PBE0-D3(BJ) predicts that gaseous [In(NHtBu)3]2 has a shortest In-N distance (centre to ligand) of 2.064 Å, a longest In-N distance (centre to ligand) of 2.246 Å, an intrinsic atomic orbital charge on the central In of 0.98 e, a Bader charge on the central In of 1.64 e and a distance between the two central atoms of 3.305 Å.
PBE0-D3(BJ) predicts that gaseous In(NMe2)2(OH) has a shortest In-N distance (centre to ligand) of 2.002 Å, a longest In-N distance (centre to ligand) of 2.013 Å, a In-O distance (centre to ligand) of 1.994 Å, an intrinsic atomic orbital charge on the central In of 1.17 e and a Bader charge on the central In of 1.68 e.